{"formula": "bare TiN(100) slab", "case": "reaction Ru(cymene)(chd) → Ru(chd)* + cymene* (Ru(cymene)(chd) = (1,3-cyclohexadiene)(p-cymene)ruthenium) at a full inhibitor layer of aniline (bound by aniline → C6H6N* + ½ H2; 4.5 per nm²), 1.78 nm² of surface per supercell", "xc": "rev-vdW-DF2//r²SCAN+rVV10", "remark": "not checked against measurements; a surface atom is drawn up, over an unknown barrier; from a constrained structure, not a true saddle; its electronic state is in doubt", "transition-state energy (relative to the separated reactants) [eV]": 5.49, "activation barrier (from the adsorbed state) [eV]": 6.04, "shift of the transition-state energy by the inhibitor (inhibited less uninhibited surface, each at its best site) [eV]": 5.47}
{"formula": "pristine Cu(111)", "case": "reaction AlCl3 → AlCl2* + Cl* at a full inhibitor layer of aniline (bound by aniline → C6H6N* + ½ H2; 5.4 per nm²), less one molecule per cell,, 1.48 nm² of surface per supercell", "xc": "optB88-vdW//r²SCAN+rVV10", "remark": "not checked against measurements; from a constrained structure, not a true saddle; the top may be a constrained point on the way into the layer", "transition-state energy (relative to the separated reactants) [eV]": -0.20, "shift of the transition-state energy by the inhibitor (inhibited less uninhibited surface, each at its best site) [eV]": 0.83}